HfZr2Ti3H6 (Pm) | r2SCAN | electronic density of states near the Fermi level (within about 0.4 eV): 0.519 states/eV per atom
TiNbO₄(100) (P4̄2₁m, no. 113), t_film = 9.5 Å | PBE | average distance from each atom to its closest neighbor: 1.904 Å | film thickness t from the outermost nuclear positions: 9.181 Å | shortest interatomic distance: 1.829 Å